Computed values

4H-SiC [P63mc], Mg on Si's site next to Sc on Si's site, 4H polytype, charge +1, spin 2, on the hexagonal site of Si and the quasi-cubic site of Si, about Cs symmetry, nucleus: Si with 4 C at 1.86 to 1.89 Å, 5.98 Å from the atom with the most spin, mean of 2 alike | r2SCAN on HSE06 geometries (remark: the ground state is unsure) | net spin within the atom's Voronoi cell 0.002 electrons
monoclinic hafnium oxide [P2$_{1}$/c], yttrium–yttrium complex (Y$_{Hf}$–Y$_{Hf}$), charge -1, spin 1/2, about C1 symmetry, nucleus: Hf with 7 O at 2.05 to 2.21 Å, 2.09 Å from the atom with the most spin | r2SCAN on HSE06 geometries (remark: a lower, rearranged state exists) | net spin within the atom's Voronoi cell -0.017 electrons